formula, space group, system, theory, result
TaWN₂, P6̄m2, -, TPSS, density of states within about 0.2 eV of the Fermi level 0.417 states/eV per atom; mean Fermi velocity 5.550 10⁵ m/s
Ge₂PbC₃, -, two-dimensional crystal, RPBE, density of states within about 0.2 eV of the Fermi level 0.171 states/eV per atom
NbWSe₄, -, two-dimensional crystal, GGA-PBE, density of states within about 0.2 eV of the Fermi level 0.583 states/eV per atom
PdNi₂, P3̄m1, -, r²SCAN, density of states within about 0.2 eV of the Fermi level 1.159 states/eV per atom; mean Fermi velocity 3.267 10⁵ m/s; spin polarisation near the Fermi level -73.48 %; largest spin moment on one atom 0.917 μB